Formula  Space group  measured  Theory  Result
rhombohedral Sc6SeO12  R-3  -  r²SCAN  shear modulus 87 GPa; Young's modulus 225 GPa
BiRhTeO6  P-31c  -  r²SCAN  formation energy -1.2 eV/atom
tetragonal strontium titanate  I4/mcm  SrTiO3 (perovskite, Pm-3m): density 5.12 g/cm³ (from unit-cell volume)  r²SCAN+U+rVV10  density 5.14 g/cm³; energy above competing phases -54 meV/atom
KHf2N3  I4/mmm  -  QSGW with the vertex  band gap by QSGW with the vertex 3.26 eV; least direct gap by QSGW with the vertex 3.26 eV